First-principles data

trigonal AlGa2P2N (P3m1), (11-20)-plane biaxial strain: -1.5% by PBEsol -> length of lattice vector a 3.613 angstrom, unit-cell parameter c 8.772 angstrom, density 4.006 g/cc, mean NN distance 2.112 angstrom, shortest N–neighbor distance in the first coordination shell 1.872 angstrom, longest N bond length in the first coordination shell 1.872 angstrom
trigonal Cd2LaGe2 (P-3m1) by PBEsol -> heat of formation -0.37 eV/atom
orthorhombic GaBAsSb (Pmm2) by PET-MAD-S 1.6 (machine-learned potential) -> volume 20.4 Å³/atom
rhombohedral Ca3AsPO8 (R3m) by GLLB-SC (remark: doubtful) -> orientationally averaged effective hole mass (harmonic average) 2.599 m_0